Computed values

formula & symmetry & system & functional & remark & result \\
\hline
the aqueous cleavage of the Si-N bond of Si(NHSiH3)3-NH2 (a cluster model of silicon nitride) by H2PO4⁻ & - & 3 further explicit waters, etchant at 1 mol/L, associative path & PBE0-D3(BJ)/SMD//B3LYP-D4 & this method missed its lab check; the change with temperature is unreliable; ωB97M-V's Si-N barriers are far below those from measured etch rates & log10 of the Eyring rate per bond in s⁻¹ (80 °C, 1 mol/L of etchant) 5.6; log10 of the Eyring rate per bond in s⁻¹ (160 °C, 1 mol/L of etchant) 5.0 \\
amorphous In-Ga-Zn oxide (In:Ga:Zn = 1:3:2) & - & Ga atom (neighbours O at 1.81, 1.82, 1.89 and 1.93 Å; nearest metal Ga at 2.98 Å; 4.7 Å from the defect) at an O vacancy (charge +1; the missing O was bonded to 2 Ga and 1 Zn; nearest metals Ga at 1.8 Å, Ga at 1.9 Å, Zn at 2.7 Å, Ga at 3.5 Å and Zn at 3.6 Å) & r²SCAN & a learned potential made the glass; this form is never the stable one in HSE06 & net s spin on the atom (in its PAW sphere) 0.001 electrons; net p spin on the atom (in its PAW sphere) 0.002 electrons; net d spin on the atom (in its PAW sphere) 0.001 electrons \\
4H-carborundum & P6$_{3}$mc & $\mathrm{V_{Si}}$-$\mathrm{V_{C}}$, 4H polytype, charge +1, spin 3/2, on the hexagonal site of C and the hexagonal site of Si, about C3v symmetry, nucleus: Si with 4 C at 1.84 to 1.90 Å, 1.84 Å from the atom with the most spin, mean of 6 alike & HSE06 & a state with opposed spins is lower; not HSE06's ground state; the isotropic part lacks core polarization & isotropic ²⁹Si hyperfine coupling a 10.9 MHz; axial ²⁹Si hyperfine coupling b (A∥ = a + 2b) 0.21 MHz \\
step in which adsorbed NH$_{3}$ and adsorbed I react to give adsorbed NH$_{2}$ and adsorbed HI on Al/Ni-terminated NiAl(110) & - & - & optB88-vdW//rev-vdW-DF2 & the same calculation in rev-vdW-DF2 missed its lab check & activation barrier from the separately adsorbed reactants 1.91 eV \\
one Mg atom on a free-standing h-BN sheet, one layer thick, with a 21.8° grain boundary built from 5-7 dislocation cores with N-N bonds & - & - & rev-vdW-DF2 on r²SCAN+rVV10 geometries & not checked against measurements; the highest hop lies on one face, not in the crossing & barrier to pass through the sheet from where it lands (from above) 1.83 eV; barrier to pass through the sheet from where it lands (from below) 1.78 eV \\
wurtzite Al$_{0.67}$Sc$_{0.33}$N alloyed with Y at 8.33% of the cation sites & - & (0001) film, +1% biaxial strain, one Al$_{28}$Sc$_{16}$Y$_{4}$N$_{48}$ SQS, single-domain & r²SCAN+rVV10 & not checked against measurements & piezoelectric constant e33 2.94 C/m²; piezoelectric constant e31 -0.75 C/m²; piezoelectric constant e15 -0.21 C/m²; piezoelectric constant e31,f of a clamped film -2.96 C/m² \\
ZrO2 & P42/nmc & N on O's site & r²SCAN & - & unpaired electrons (charge +5) 0.0; unpaired electrons (charge +4) 1; unpaired electrons (charge +3) 0.0; unpaired electrons (charge +2) 1; unpaired electrons (charge +1) 0.0; unpaired electrons (charge -1) 0.0 \\
PdSi & Pnma & randomly placed Pd atoms on Si sites, 6.2 per 100 lattice sites, or 12% of the Si sites & r²SCAN on PBEsol geometries & a cell changed shape, which a film might not allow & rough share of the projected density of states at the Fermi level (on Si) 19 %; rough share of the projected density of states at the Fermi level (on Pd) 81 % \\
intermediate 2 of the aqueous Si(NH$_{2}$)F$_{2}$-NH$_{2}$ + HF$_{2}$⁻ reaction (silicon nitride cluster model, Si–N cleavage) & - & 3 further explicit waters, etchant at 1 mol/L, associative path; at this point: adduct & B3LYP-D4/C-PCM & - & Si-N distance (bond to the leaving group) 1.940 Å \\
H interstitial in low-density amorphous InGaZnO$_{4}$ (5.53 g/cm³) & - & H bound to Zn/In at 1.71/1.89 Å, q = -1, no O closer to H than the one at 2.46 Å & r²SCAN & a learned potential made the glass; this method's wavenumbers just missed their lab check & highest harmonic wavenumber of H 1422 cm-1; Bader charge of H -0.43 e \\
gas-phase reaction CH3C(O)CHO → CH3CO + HCO & - & - & optB88-vdW//PBE0-D3(BJ) & not checked against measurements & reaction enthalpy at 298 K 281.5 kJ/mol \\
clean Ru(0001) & - & reaction [C4H9S]* + Ru(PhEt)(Et-chd) → [C4H9S]Ru(PhEt)* + Et-chd (Ru(PhEt)(Et-chd) = (1-ethyl-1,4-cyclohexadiene)(ethylbenzene)ruthenium) at a full inhibitor layer of butanethiol (bound by BuSH → C4H9S* + ½ H2; 5.7 per nm²), less one molecule per cell,, surface cell area 1.57 nm², p = 10 Pa & transition-state theory on optB88-vdW//r²SCAN+rVV10 & not checked against measurements; a structure isn't fully relaxed; from a constrained structure, not a true saddle; its electronic state is in doubt; the final products' energy is unknown; with estimated vibrations & log10 of the net rate per site in s⁻¹, ignoring competing reactions (150 °C) -49.5; log10 of the net rate per site in s⁻¹, ignoring competing reactions (250 °C) -40.1; log10 of the net rate per site in s⁻¹, ignoring competing reactions (350 °C) -33.7 \\
NaCl-type MgO with 1 Be substituted for Mg per 16 formula units & - & film orientation: (111), biaxial strain: 0%, SG: R3m, axes: pseudocubic, a ≤ b ≤ c & LDA & the same calculation in PBEsol on the r2SCAN+rVV10 structure missed its lab check & optical permittivity along a 3.13; optical permittivity along b 3.13; optical permittivity along c 3.13 \\
L12 NbIr$_{3}$ & - & after r2SCAN structural relaxation & HSE06 + Boltzmann transport with a constant relaxation time & the same calculation in r2SCAN missed its lab check on Hall coefficients for a constant mean free path & ordinary weak-field Hall coefficient at 295 K (negative if electron-like) 3.76 ×10⁻¹⁰ m³/C \\
WBr3* dissociation to WBr2* + Br* at the (110) surface of tungsten & - & - & harmonic transition-state theory on rev-vdW-DF2 & this method missed its lab check on barriers; no saddle, as the path falls straight to the products; a reactant or product has no intact minimum; further bonds break past the saddle & log10 of the backward rate constant in s⁻¹ (300 °C, per site at unit coverages) 1.8 \\
the second transition state in the aqueous cleavage of the Si-O bond of Si(OSi(OH)3)F2-OSi(OH)3 (a cluster model of SiO2) by HF & - & 3 further explicit waters, etchant at 1 mol/L, associative path; at this point: H transfer & B3LYP-D4/C-PCM & - & Si-O distance (bond to the leaving group) 1.852 Å; magnitude of the imaginary frequency 388 cm-1 \\
gaseous RhF2 & - & name: rhodium difluoride & CCSD(T)//ωB97X-D3(BJ) & not checked against measurements & vertical ionization energy 11.04 eV; adiabatic ionization energy 10.82 eV; vertical electron affinity 2.54 eV; adiabatic electron affinity 2.66 eV; anion vertical detachment energy 2.89 eV \\
amorphous Al$_{2}$O$_{3}$ with 7.2 OH per 100 Å² of surface & - & MoO2Cl2 adsorbed on a full inhibitor layer of iodoethane (bound by EtI + H* → C2H5* + HI; 4.5 per nm²), surface cell area 1.11 nm², p = 10 Pa & transition-state theory on HSE06-D3(BJ)//r²SCAN+rVV10 & not checked against measurements; one patch of a glass that a learned potential made; the slab has a lower form; with estimated vibrations & log10 of the equilibrium fractional coverage by the intact molecule, ignoring reactions (400 °C) -6.1 \\
decomposition of surface-bound AlHCl$_{2}$ to surface-bound AlHCl and chlorine adatom on Ir(111) & - & - & r²SCAN+rVV10//rev-vdW-DF2 & the same calculation in rev-vdW-DF2 missed its lab check & energy of the transition state relative to the gas-phase reactant -3.24 eV \\
gas-phase reaction SbH2(NiPr2) → SbH2 + NiPr2 & - & - & a collision-limit estimate on PBE0-D3(BJ) & not checked against measurements & log10 of an upper bound on the high-pressure rate constant in s⁻¹ (200 °C) -1.6; log10 of an upper bound on the high-pressure rate constant in s⁻¹ (300 °C) 2.0; log10 of an upper bound on the high-pressure rate constant in s⁻¹ (400 °C) 4.4 \\
S at the Σ13 symmetric tilt grain boundary of bcc Mo with boundary plane (431) and tilt axis [-111] & - & 1 solute atom per 1.01 nm² & r²SCAN & only its sign was checked against measurements & Rice-Wang change in the work of separation per solute atom (negative if embrittling) (solute at its most stable site on either fracture surface) -2.60 eV; change in the work of separation per area (solute at its most stable site on either fracture surface) -0.41 J/m² \\
clean Co(0001) & - & H2 adsorbed on a full inhibitor layer of bis(dimethylamino)dimethylsilane (bound by SiMe2(NMe2)2 → SiC6H17N2* + ½ H2; 0.7 per nm²), surface cell area 1.47 nm², p = 10 Pa & transition-state theory on rev-vdW-DF2//r²SCAN+rVV10 & r2SCAN+rVV10 missed its lab check on layers' densities and losses; includes a rearrangement of the surface & log10 of the equilibrium fractional coverage by the intact molecule, ignoring reactions (250 °C) -9.1 \\
reaction Ti(N(CH3)2)Cp(NH)* → Ti(N(CH3)2)CpN* + H* on N/Ti-terminated TiN(100) & - & - & harmonic transition-state theory on RPBE//rev-vdW-DF2 & - & log10 of the forward rate constant in s⁻¹ (200 °C) -3.1; log10 of the forward rate constant in s⁻¹ (300 °C) -0.3; log10 of the forward rate constant in s⁻¹ (400 °C) 1.7; log10 of the backward rate constant in s⁻¹ (300 °C, per site at unit coverages) 6.5 \\
ordered Ga$_{0.125}$Al$_{0.875}$N & Cm & $\mathrm{W_{i}}$ defect, ordered alloy & r²SCAN with HSE06 band edges & a lower state may be missing; spin-orbit coupling matters here, and is left out; less sure for a partly filled d or f shell; a charge may not be stable; an unsure finite-size correction; the host's gap may be too narrow & transition level above valence band (+5/+4) 0.23 eV; transition level below conduction band (+5/+4) 5.00 eV \\